DFT results

With Tersoff (force field), we obtain for GeSi$_{2}$ (space group P3m1) (-0.8% biaxial strain in the (11-20) plane) a strain energy of 1.642 meV/atom and a mean biaxial stress (tension positive) of -1.592 GPa.